Simulation summary

r2SCAN+rVV10 gives C12H12BN8Tl (P-1) a volume per atom of 10 Å³/atom.